Q: What does DFT-LDA give for Zn$_{0.67}$Mg$_{0.33}$O:S (wurtzite, 2.08% of anion sites substituted) (zero stress, one Zn$_{32}$Mg$_{16}$O$_{47}$S special quasirandom structure (SQS), single-domain) (remark: not checked against measurements)?
A: The elastic stiffness C$_{11}$ is 210 GPa, the elastic stiffness C$_{12}$ is 126 GPa, the elastic stiffness C$_{13}$ is 112 GPa, the elastic stiffness C$_{33}$ is 202 GPa and the elastic stiffness C$_{44}$ is 42 GPa.

Task: estimate the r2SCAN+rVV10 result for Gd/F co-substituted polar orthorhombic ZrO$_{2}$, Gd at 6.25% of the cation sublattice and F at 3.12% of the anion sublattice (zero stress, single Zr$_{30}$Gd$_{2}$O$_{62}$F$_{2}$ SQS, single domain, axis 1 ∥ long axis, axis 3 ∥ P (fluorite reference)) (remark: not checked against measurements).
Answer: elastic stiffness C$_{11}$ 355 GPa, elastic stiffness C$_{22}$ 377 GPa, elastic stiffness C$_{33}$ 368 GPa, elastic stiffness C$_{23}$ 127 GPa, elastic stiffness C$_{13}$ 109 GPa and elastic stiffness C$_{12}$ 142 GPa

Q: What does DFT (PBEsol) give for polar orthorhombic (Pca21) ZrO2 with Sc on 6.25% of the cation sites and compensating vacancies on 1.56% of the O sites ((001) film at +3% biaxial strain, one quasi-random Zr30Sc2O63 cell, single domain, axis 1 the long one and 3 along the polarization as counted from fluorite) (remark: not checked against measurements)?
A: The elastic stiffness C$_{11}$ is 162 GPa, the elastic stiffness C$_{22}$ is 314 GPa, the elastic stiffness C$_{33}$ is 313 GPa, the elastic stiffness C$_{23}$ is 94 GPa, the elastic stiffness C$_{13}$ is 49 GPa and the elastic stiffness C$_{12}$ is 30 GPa.

Task: estimate the HSE06 hybrid DFT result for Zn-doped wurtzite BeO with Zn on 4.17% of cation sites (zero stress, one Be$_{46}$Zn$_{2}$O$_{48}$ special quasirandom structure (SQS), single-domain) (remark: not checked against measurements).
Answer: elastic stiffness C$_{11}$ 440 GPa, elastic stiffness C$_{12}$ 128 GPa, elastic stiffness C$_{13}$ 97 GPa, elastic stiffness C$_{33}$ 476 GPa and elastic stiffness C$_{44}$ 140 GPa

Q: What does r2SCAN meta-GGA give for Gd,Nb-codoped polar orthorhombic HfO$_{2}$ (Pca2₁) with 6.25% Gd and 6.25% Nb on the cation sites (zero stress, single Hf$_{28}$Gd$_{2}$Nb$_{2}$O$_{64}$ SQS, single domain, axis 1 ∥ long axis, axis 3 ∥ P (fluorite reference)) (remark: not checked against measurements)?
A: The elastic stiffness C$_{11}$ is 358 GPa, the elastic stiffness C$_{22}$ is 401 GPa, the elastic stiffness C$_{33}$ is 391 GPa, the elastic stiffness C$_{23}$ is 129 GPa, the elastic stiffness C$_{13}$ is 105 GPa and the elastic stiffness C$_{12}$ is 137 GPa.

Q: What does HSE06 hybrid DFT give for polar Pca2₁ ZrO$_{2}$ containing In on 12.5% of cation sites together with compensating O-site vacancies on 3.12% of O sites (zero stress, single Zr$_{28}$In$_{4}$O$_{62}$ SQS, single domain, axis 1 ∥ long axis, axis 3 ∥ P (fluorite reference)) (remark: not checked against measurements)?
A: The elastic stiffness C$_{11}$ is 304 GPa, the elastic stiffness C$_{22}$ is 371 GPa, the elastic stiffness C$_{33}$ is 366 GPa, the elastic stiffness C$_{23}$ is 127 GPa, the elastic stiffness C$_{13}$ is 90 GPa and the elastic stiffness C$_{12}$ is 123 GPa.

Task: estimate the r2SCAN meta-GGA result for silicon-doped wurtzite AlN (6.25% of the cation sites) with 2.08% compensating cation vacancies ((0001) film, +3% biaxial strain, one Al$_{44}$Si$_{3}$N$_{48}$ SQS, single-domain) (remark: not checked against measurements).
Answer: elastic stiffness C$_{11}$ 341 GPa, elastic stiffness C$_{12}$ 91 GPa, elastic stiffness C$_{13}$ 99 GPa, elastic stiffness C$_{33}$ 287 GPa and elastic stiffness C$_{44}$ 128 GPa

Q: What does DFT (PBEsol) give for ZrO$_{2}$, polar orthorhombic Pca21 structure, O sublattice 3.12% vacant with no charge compensation (monodomain (111) film under 0% biaxial epitaxial strain, Zr$_{32}$O$_{62}$ cell, long axis along 1, polarization (relative to fluorite) along 3) (remark: not checked against measurements)?
A: The elastic stiffness C$_{11}$ is 362 GPa, the elastic stiffness C$_{22}$ is 358 GPa, the elastic stiffness C$_{33}$ is 324 GPa, the elastic stiffness C$_{23}$ is 117 GPa, the elastic stiffness C$_{13}$ is 111 GPa and the elastic stiffness C$_{12}$ is 149 GPa.

Q: What does r2SCAN+rVV10 give for wurtzite AlN with Lu on 33.3% of the cation sites ((0001) film at +2% biaxial strain, one quasi-random Al32Lu16N48 cell, single domain) (remark: not checked against measurements)?
A: The elastic stiffness C$_{11}$ is 267 GPa, the elastic stiffness C$_{12}$ is 126 GPa, the elastic stiffness C$_{13}$ is 122 GPa, the elastic stiffness C$_{33}$ is 198 GPa and the elastic stiffness C$_{44}$ is 102 GPa.

Task: estimate the r2SCAN meta-GGA result for polar Pca2₁ HfO$_{2}$ containing Sr on 3.12% of cation sites together with compensating O-site vacancies on 1.56% of O sites ((111) film, -1% biaxial strain, Hf$_{31}$SrO$_{63}$ SQS cell, single domain, axis 1 = long axis, axis 3 ∥ P (fluorite reference)) (remark: not checked against measurements).
Answer: elastic stiffness C$_{11}$ 397 GPa, elastic stiffness C$_{22}$ 396 GPa, elastic stiffness C$_{33}$ 393 GPa, elastic stiffness C$_{23}$ 131 GPa, elastic stiffness C$_{13}$ 121 GPa and elastic stiffness C$_{12}$ 154 GPa

Task: estimate the DFT-LDA result for wurtzite Al$_{0.67}$Sc$_{0.33}$N co-doped with 2.08% C and 2.08% O on the anion sublattice (zero stress, one Al$_{32}$Sc$_{16}$CN$_{46}$O special quasirandom structure (SQS), single-domain) (remark: not checked against measurements).
Answer: elastic stiffness C$_{11}$ 310 GPa, elastic stiffness C$_{12}$ 161 GPa, elastic stiffness C$_{13}$ 139 GPa, elastic stiffness C$_{33}$ 188 GPa and elastic stiffness C$_{44}$ 103 GPa

Q: What does r2SCAN meta-GGA give for Mo-doped polar orthorhombic (Pca2_1) ZrO$_{2}$ with Mo on 6.25% of the cation sites and compensating vacancies on 3.12% of the cation sites (zero stress, single Zr$_{29}$Mo$_{2}$O$_{64}$ SQS, single domain, axis 1 ∥ long axis, axis 3 ∥ P (fluorite reference)) (remark: not checked against measurements)?
A: The elastic stiffness C$_{11}$ is 261 GPa, the elastic stiffness C$_{22}$ is 319 GPa, the elastic stiffness C$_{33}$ is 326 GPa, the elastic stiffness C$_{23}$ is 100 GPa, the elastic stiffness C$_{13}$ is 70 GPa and the elastic stiffness C$_{12}$ is 88 GPa.